| Compound | Symmetry | observed | Theory | Bulk modulus [GPa] |
|---|---|---|---|---|
| ordered Rb0.5K0.5Si3As3 | Pmc2_1, orthorhombic | - | r2SCAN+rVV10 | 32 |
| ordered Hf0.5Ti0.5OS | P2_1, monoclinic | - | r2SCAN+rVV10 | 155 |
| Pt2B | Pnnm, orthorhombic | - | DFT (r2SCAN) | 240 |
| LuTa2N2 | R-3m | - | DFT (r2SCAN) | 259 |
| Sr3Ni2O5 | Immm, orthorhombic | - | r2SCAN+U | 122 |
| Ta2VN5 | Cmcm, orthorhombic | - | DFT (r2SCAN) | 219 |
| 2H-NbSe2 | P63/mmc | bulk modulus = 41 GPa | DFT (r2SCAN) | 33 |
| GaAl6Sb7 | R3, rhombohedral | - | DFT (r2SCAN) | 55 |
| SbTeBr | Pnma | - | r2SCAN+D4 | 18 |
| In2Se | P-3m1 | - | r2SCAN+rVV10 | 36 |
| Cd3Ge3Mo2O12 | Ia-3d, cubic | - | r2SCAN+U | 141 |
| Hf2Fe3Co | R-3m, rhombohedral | - | DFT (r2SCAN) | 161 |
| ScTiCN | P4/mmm, tetragonal | - | DFT (r2SCAN) | 233 |
| GdAu3O6 | C2/c, monoclinic | - | DFT (r2SCAN) | 109 |
| Cu2Ta4O11 | C2/c, monoclinic | - | r2SCAN+U | 197 |
| Li5Ga2Al2 | P-3m1 | - | DFT (PBEsol) | 45 |
| MgSi5C5 | P3m1 | - | DFT (r2SCAN) | 195 |
| Si4B3O11N | P-6, hexagonal | - | DFT (r2SCAN) | 42 |
| KNaGa2BiSb7 | Pmn2_1, orthorhombic | - | DFT (r2SCAN) | 23 |
| BaMgCdBiSb | P2/m, monoclinic | - | DFT (r2SCAN) | 38 |
| GaSbO4 (gallium antimonate) | Cmmm, orthorhombic | - | DFT (r2SCAN) | 210 |
| LuHf2Be2Ge2 | Immm, orthorhombic | - | DFT (r2SCAN) | 125 |
| Hf3Ti2SnB8 | P-6m2 | - | DFT (r2SCAN) | 213 |
| Al4V2O11 | P321, trigonal | - | r2SCAN+D4 | 71 |
| Sc2Cu2Si3 | Cmcm | - | DFT (r2SCAN) | 125 |
| Te8S | C2, monoclinic | - | r2SCAN+rVV10 | 23 |
| LaY3Rh3PtSbTe3 | Amm2, orthorhombic | - | r2SCAN+rVV10 | 103 |
| Sn4O7 | P42/m | - | DFT (r2SCAN) | 133 |
| Mo2Al2GeSi | P4mm | - | DFT (r2SCAN) | 175 |
| cubic perovskite cesium magnesium fluoride | - | - | DFT (r2SCAN) | 73 |
| TiNb3Al20 | P312, trigonal | - | DFT (r2SCAN) | 113 |
| HfAl2 | Fd-3m, cubic | - | DFT (r2SCAN) | 128 |